Simulation summary

| crystal | space group | case | theory | remark | result |
|---|---|---|---|---|---|
| Si4C3Ge | I-42m, #121 | +1.6% uniaxial strain parallel to [001] | mBJ | - | calculated smallest direct gap 0.900 eV |
| titanium tantalum carbide Ti3TaC | Pm-3m, #221 | - | DFT-PBEsol | - | bulk modulus 179 GPa |
| PtAl4 intermetallic | R-3m, #166 | - | DFT-HSE06 | - | density of states within about 0.2 eV of the Fermi level 0.296 states/eV per atom |
| scandium indium nitride Sc4In3N7 | R3m, #160 | -4.5% uniaxial strain parallel to [0001] | DFT-PBEsol | - | volume 11.4 Å³ per atom |
| indium gallium aluminum nitride In2GaAlN4 | R3m, #160 | - | DFT-r2SCAN | - | formation energy -0.50 eV per atom |
| Y4RuAg3 intermetallic | P4/mmm, #123 | - | DFT-r2SCAN | - | formation energy -0.36 eV per atom |
| WZnAl2 intermetallic | I-4m2, #119 | - | HISS | without LO-TO splitting | highest zone-center phonon frequency 369 cm⁻¹ |
| AgGa2S3I | Cm | - | WC | doubtful: it includes the strain energy of another functional's geometry | formation energy -0.56 eV per atom |
| zirconium telluride Zr3Te4 | R-3m, #166 | - | DFT-HSE06 | - | calculated band gap 0.00 eV |
| Mg2CdZnS4 | P-42m | - | r²SCAN+D3(BJ)-ATM | - | formation energy -1.31 eV per atom |
| Tl2HfBr2I4 | C2/m, #12 | - | DFT-r2SCAN | - | mean electronic relative permittivity 4.715; long-wavelength refractive index (mean over directions) 2.171 |
| scandium hafnium nitride ScHfN2 | R-3m, #166 | - | DFT (LDA) | - | formation energy -2.62 eV per atom |
| ZnN6 | C2 | - | DFT-PBEsol | - | bulk modulus 17 GPa |
| GeAs4STe6 | P-3m1 | on the lattice of GeSb4STe6 | r²SCAN+rVV10 | - | mean distance to the nearest neighbour 2.894 Å; mean distance from the As site to its 6 nearest neighbours 2.912 Å |
| Ca2AuBi intermetallic | Fm-3m, #225 | biaxially strained by -1.5% in the (001) plane | DFT-r2SCAN | - | volume 26.5 Å³ per atom |
| cesium bisulfide | R3m, #160 | - | DFT-r2SCAN | - | highest zone-centre vibration of the computed cell 2663 cm⁻¹ |